First-principles data

compound & space group & case & method & remark & result \\
\hline
FeCoNi intermetallic & I4mm & - & PBEsol & - & electronic DOS in a window of about ±0.2 eV centered on the Fermi energy 1.143 states/eV per atom; mean Fermi velocity ⟨vF⟩ 2.561 10⁵ m/s; electron spin polarization in an energy window around EF -68.25 %; maximum spin magnetic moment on a single atom 2.564 μB \\
Nb3TiC2 & Cm & - & PBEsol & doubtful & electronic DOS in a window of about ±0.2 eV centered on the Fermi energy 0.346 states/eV per atom \\
Li2AuGa intermetallic & F-43m & - & PBEsol & - & electronic DOS in a window of about ±0.2 eV centered on the Fermi energy 0.292 states/eV per atom; mean Fermi velocity ⟨vF⟩ 10.49 10⁵ m/s \\
ordered W0.5Mo0.5 & Cmmm & (100)-plane biaxial strain: -2% & LDA (VWN) & - & electronic DOS in a window of about ±0.2 eV centered on the Fermi energy 0.542 states/eV per atom \\
CaCu2Bi2 & P-3m1 & - & PBEsol & - & electronic DOS in a window of about ±0.2 eV centered on the Fermi energy 0.365 states/eV per atom \\
Cd2AgIn & F-43m & - & vdW-DF-C09 & - & electronic DOS in a window of about ±0.2 eV centered on the Fermi energy 0.353 states/eV per atom; mean Fermi velocity ⟨vF⟩ 13.07 10⁵ m/s \\
In3Sn & Cmmm & +1.5% biaxial strain in the (010) plane, other dimensions held & LDA & - & electronic DOS in a window of about ±0.2 eV centered on the Fermi energy 0.448 states/eV per atom; mean Fermi velocity ⟨vF⟩ 10.06 10⁵ m/s; strain energy Es 4.083 meV/atom; avg. in-plane stress (+ = tension) 1.702 GPa \\
Au3Ag5 intermetallic & Pm & +1% axial strain in the [100] direction & PBEsol & - & electronic DOS in a window of about ±0.2 eV centered on the Fermi energy 0.284 states/eV per atom; strain energy Es 0.448 meV/atom; axial stress under uniaxial loading (tensile positive) 0.830 GPa \\
β-Sn & I41/amd & -2.4% uniaxial strain along [110], other dimensions held & PBE+D3(BJ) & - & electronic DOS in a window of about ±0.2 eV centered on the Fermi energy 0.455 states/eV per atom; mean Fermi velocity ⟨vF⟩ 13.01 10⁵ m/s; strain energy Es 5.257 meV/atom; axial stress under uniaxial loading (tensile positive) -2.466 GPa \\
Hf2InC (hafnium indium carbide) & P63/mmc & same cell size and shape as Nb2InC & PBE & - & electronic DOS in a window of about ±0.2 eV centered on the Fermi energy 0.260 states/eV per atom \\
TiTaMo4 & P2/m & -0.75% biaxial strain in the (001) plane & LDA & - & electronic DOS in a window of about ±0.2 eV centered on the Fermi energy 0.724 states/eV per atom; strain energy Es 1.886 meV/atom; avg. in-plane stress (+ = tension) -2.701 GPa \\
SrZn2N2 (strontium zinc nitride) & P2/m & uniaxially strained by +1.6% along [100], zero transverse strain & rev-vdW-DF2 & - & electronic DOS in a window of about ±0.2 eV centered on the Fermi energy 0.211 states/eV per atom; strain energy Es 1.538 meV/atom; axial stress under uniaxial loading (tensile positive) 1.970 GPa \\
TaNbCN & P4/mmm & - & revPBE & - & electronic DOS in a window of about ±0.2 eV centered on the Fermi energy 0.401 states/eV per atom; mean Fermi velocity ⟨vF⟩ 8.395 10⁵ m/s \\
IrCo2Si6 (iridium cobalt silicide) & P-3m1 & external pressure of 5 GPa & PBEsol & - & electronic DOS in a window of about ±0.2 eV centered on the Fermi energy 0.326 states/eV per atom \\
NbWS4 (niobium tungsten sulfide) & Cm & - & optB86b-vdW & - & electronic DOS in a window of about ±0.2 eV centered on the Fermi energy 0.455 states/eV per atom \\
GeSSe & P3m1 & - & optB86b-vdW & - & electronic DOS in a window of about ±0.2 eV centered on the Fermi energy 0.223 states/eV per atom \\